DFT results

orthorhombic Hf2VCN2 in Immm, No. 71 / LDA (remark: doubtful) / D(E) averaged from about 0.2 eV below to about 0.2 eV above EF 0.454 states/eV per atom
VPtSi in F-43m / LDA / D(E) averaged from about 0.2 eV below to about 0.2 eV above EF 0.866 states/eV per atom / Fermi-surface average of vF 1.741 10⁵ m/s / spin polarization ratio near the Fermi energy 84.61 % / maximum site-projected spin moment 0.879 Bohr magnetons
ReTe2 in P-3m1 / rVV10 / D(E) averaged from about 0.2 eV below to about 0.2 eV above EF 0.718 states/eV per atom / Fermi-surface average of vF 3.200 10⁵ m/s / spin polarization ratio near the Fermi energy 56.23 % / maximum site-projected spin moment 0.902 Bohr magnetons / relative energy vs. the 2H polytype 90.23 meV atom⁻¹
orthorhombic tantalum niobium nitride (TaNbN2) in Pmma, No. 51, +0.5% uniaxial strain along [010] / PW91 / D(E) averaged from about 0.2 eV below to about 0.2 eV above EF 0.183 states/eV per atom
hexagonal Sb2TlP3 in P-6m2, No. 187 / LDA / D(E) averaged from about 0.2 eV below to about 0.2 eV above EF 0.569 states/eV per atom
VTaC2 in P4/mmm / PBE / D(E) averaged from about 0.2 eV below to about 0.2 eV above EF 0.510 states/eV per atom / Fermi-surface average of vF 5.154 10⁵ m/s / Voigt–Reuss–Hill shear modulus 217.1 GPa / Hill-averaged Young's modulus 527.3 GPa / stiffness matrix element C11 598.0 GPa / stiffness matrix element C12 211.3 GPa
cubic intermetallic AuAgCd2 in Fm-3m, No. 225, on the lattice of AuAgZn2 / PBE / D(E) averaged from about 0.2 eV below to about 0.2 eV above EF 0.224 states/eV per atom / Fermi-surface average of vF 15.26 10⁵ m/s / Drude ħω_p (rms average over x, y and z) 9.268 eV / ⟨ρλ⟩ (orientational average) 8.810 10⁻¹⁶ Ω m²
LiMg in P4/mmm, on the lattice of LiBi / WC / D(E) averaged from about 0.2 eV below to about 0.2 eV above EF 0.434 states/eV per atom / Fermi-surface average of vF 9.376 10⁵ m/s
cubic intermetallic NbCo3 in Pm-3m, No. 221, on the lattice of NbRu3 / PBE / D(E) averaged from about 0.2 eV below to about 0.2 eV above EF 1.014 states/eV per atom / Fermi-surface average of vF 2.051 10⁵ m/s / spin polarization ratio near the Fermi energy -90.73 % / maximum site-projected spin moment 0.858 Bohr magnetons
monoclinic Ga2Al2N3As in Cm, No. 8, +3% biaxial strain in the (010) plane / PBEsol / D(E) averaged from about 0.2 eV below to about 0.2 eV above EF 0.090 states/eV per atom
cubic lanthanum rhodium boride (LaRh3B) in Pm-3m, No. 221, +2.25% uniaxial strain along [001] / PBE / D(E) averaged from about 0.2 eV below to about 0.2 eV above EF 0.728 states/eV per atom
MnAl3O6 in R3 / PBE / D(E) averaged from about 0.2 eV below to about 0.2 eV above EF 0.441 states/eV per atom / spin polarization ratio near the Fermi energy 100 % / maximum site-projected spin moment 3.656 Bohr magnetons
Cd4GeS3Te2 in I4mm / LDA / D(E) averaged from about 0.2 eV below to about 0.2 eV above EF 0.135 states/eV per atom
monoclinic intermetallic Ti5Nb3 in Pm, No. 6 / PBEsol / D(E) averaged from about 0.2 eV below to about 0.2 eV above EF 1.198 states/eV per atom
WVSi2 in Pmc21 / PBE / D(E) averaged from about 0.2 eV below to about 0.2 eV above EF 0.589 states/eV per atom / spin polarization ratio near the Fermi energy -15.11 % / maximum site-projected spin moment 0.569 Bohr magnetons
tetragonal niobium tungsten oxide (NbWO5) in I4mm, No. 107, at 3 GPa / PBE / D(E) averaged from about 0.2 eV below to about 0.2 eV above EF 0.270 states/eV per atom